Calculated properties

Sr$_3$Ag$_2$Zn$_2$P$_4$ (P$\bar{3}$m1, no. 164) | optB88-vdW (remark: doubtful: it includes the strain energy of another functional's geometry) | heat of formation -0.77 eV per atom